Calculated properties

formula, case, theory, remark, lattice thermal conductivity at 300 K (with only the defect's mass change) [W/(m K)], lattice thermal conductivity at 300 K (with only the defect's force-constant change) [W/(m K)]
3C-SiC, "Ru atom occupying a Si lattice site, charge q = 0, n_def = 1×10²⁰ cm⁻³", r²SCAN + T-matrix and Boltzmann transport, this method missed its lab check; may not be converged in the phonon mesh, 226, 351